DFT results

Calculations on the silicon self-interstitial in beta-Si₃N₄ (charge -3, C3h symmetry, atom: the defect's Si, with 3 Si and 3 N as neighbours) with r2SCAN meta-GGA yield an Einstein wavenumber ν̃_E in the stiffest direction with the remaining atoms held fixed of 455 cm⁻¹, a ν̃_E (intermediate-stiffness axis, all other atoms fixed) of 454 cm⁻¹ and a single-atom vibrational frequency in the softest direction with all other atoms frozen of 228 cm⁻¹.
Calculations on a substitutional carbon atom adjacent to a substitutional aluminum atom in Si (charge -1, C3v symmetry, atom: the defect's Al, with 1 C and 3 Si as neighbours) with r2SCAN meta-GGA yield an Einstein wavenumber ν̃_E in the stiffest direction with the remaining atoms held fixed of 342 cm⁻¹, a ν̃_E (intermediate-stiffness axis, all other atoms fixed) of 322 cm⁻¹ and a single-atom vibrational frequency in the softest direction with all other atoms frozen of 319 cm⁻¹.